At the r2SCAN+rVV10 level, a neutral missing Y atom (VY) in ThCr2Si2-type Ir$_2$Si$_2$Y (pure-element reservoirs, 25-atom supercell) shows a formation energy of 4.70 eV.
According to r2SCAN, a neutral Si-on-Sn antisite (SiSn) in ordered Sn$_{0.5}$Si$_{0.5}$O$_2$ in Cmmm (pure-element reservoirs, 24-atom supercell) (remark: doubtful) has a formation energy of -2.56 eV.
At the PBEsol level, a neutral missing P atom (VP) (site 1 of 4) in ordered Ta$_{0.25}$Nb$_{0.75}$P in P1 (pure-element reservoirs, 24-atom supercell) shows a formation energy of 4.54 eV.
At the PET-OMAD-S (machine-learned potential) level, a neutral missing In atom (VIn) in a sheet of GeIn$_2$Te$_4$ (pure-element reservoirs, 28-atom supercell) shows a formation energy of 2.24 eV.
At the PBE+D3(BJ) level, a neutral S-on-Se antisite in ZrTiS2Se2 in P-3m1 (24-atom cell, from the pure elements) shows a formation energy of -0.56 eV.
According to PBE, a neutral Tl vacancy in TlI in Fm-3m (32-atom cell, I-rich) has a formation energy of 0.14 eV.
According to SevenNet-0 (machine-learned potential), a neutral missing Si atom (VSi) (site 2 of 5) in ordered Si$_{2.5}$Ge$_{0.5}$N$_4$ in Pm (pure-element reservoirs, 28-atom supercell) has a formation energy of 11.03 eV.
At the r2SCAN level, a neutral Zr-on-Ni antisite in C16 Zr2Ni in I4/mcm (24-atom cell, Ni-rich) (remark: doubtful: it includes the strain energy of another functional's geometry) shows a formation energy of 2.61 eV.
At the MACE-MPA-0 (machine-learned potential) level, a neutral Ti-on-Ta antisite (TiTa) in Si$_4$TaTi in Amm2 (pure-element reservoirs, 30-atom supercell) shows a formation energy of -0.61 eV.
According to PBEsol, a neutral Al interstitial (Al$_{\mathrm{i}}$) in AlGa$_5$Sb$_6$ in P3m1 (pure-element reservoirs, 36-atom supercell) has a formation energy of 1.83 eV.
At the PBEsol level, a neutral missing C atom (VC) in AlCWZr in P$\bar{6}$m2 (pure-element reservoirs, 32-atom supercell) shows a formation energy of 2.18 eV.
At the PBE+D3(BJ) level, a neutral Te interstitial (Te$_{\mathrm{i}}$) in SSb$_2$SeTe in R3m (pure-element reservoirs, 35-atom supercell) shows a formation energy of 1.96 eV.